Computed values

| Crystal | Symmetry | Case | Method | Remark | Result |
|---|---|---|---|---|---|
| PtPd2Cu9 | P4/mmm | neutral Cu vacancy (site 4 of 4), 48-atom cell, from the pure elements | HSE06 | doubtful: it includes the strain energy of another functional's geometry | formation energy 1.27 eV |
| FeAs | - | (001)-oriented film, approximately 9 Å thick, with P on the outermost As sites | PBEsol | - | density of states within about 0.2 eV of the Fermi level 1.070 states/eV per atom; spin polarisation near the Fermi level -58.88 %; largest spin moment on one atom 1.576 μB |